FePd5 (space group P-62m)
functional: r2SCAN
remark: without LO-TO splitting
highest zone-center phonon frequency: 223 cm-1

MgCd2S2Se (space group P1)
functional: HSE06
volume: 20.3 Å³/atom